First-principles data

A S_N center (site 1 of 2) in Sc2Hf3NbN6 (space group C2/m) (substitution level 1/18) was studied in r2SCAN meta-GGA, where its density of states within about 0.4 eV of the Fermi level equals 0.240 states/eV per atom.